First-principles data

Compound & Case & Functional & Remark & ⁶⁹Ga quadrupolar coupling constant CQ [MHz] & EFG asymmetry parameter η & Site spin magnetisation (Voronoi-cell integration) [electrons] & Integrated s spin density inside the atomic PAW sphere [electrons] & p-orbital spin population in the atom's PAW sphere [electrons] & Atomic d spin population ρd (PAW sphere) [electrons] \\
\hline
gallium nitride (GaN) & fluorine–fluorine defect pair (FN–FN), charge +1, spin 1/2, about C1 symmetry, nucleus: Ga with 4 N at 1.94 to 1.95 Å, 3.2 Å from the atom with the most spin & HSE06 & this charge is never the stable one & 3.64 & 0.57 & 0.010 & 0.003 & 0.006 & 0.001 \\